Simulation summary

compound	system	functional	remark	final-state energy relative to the isolated neutral dangling bond and gas-phase H₂ [eV]
a Si dangling bond (backed by two C and one O) near the interface of SiO2 on 3C-SiC(001)	0.8 Å into the 3C-SiC from interface 1, total charge 0, reaction: Si• + H2 → Si-H + H	HISS	one path at one site in one model; may include a change elsewhere in the stack; the products have a lower arrangement; the same calculation in HSE06 missed its lab check	1.43